Simulation summary

In experiments on CoPt (tetragonal, P4/mmm), the saturation moment per atom is 1.18 μB (low temperature). With HSEsol, we obtain for CoPt (Pmma) (remark: not the ground state) a magnetic moment of 0.0 Bohr magnetons per atom.